Calculated properties

Calculations on the reaction Si(CH3)(OH)* → SiCH3* + OH* on Ru(0001) with harmonic transition-state theory on rev-vdW-DF2 (remark: this method missed its lab check on barriers) yield a log10 kf(200 °C) in s⁻¹ of 5.8, a log10 kf(300 °C) in s⁻¹ of 7.1, a log10 kf(400 °C) in s⁻¹ of 7.9 and a log10 of the backward rate constant in site⁻¹ s⁻¹ at 300 °C and unit coverages of 8.0.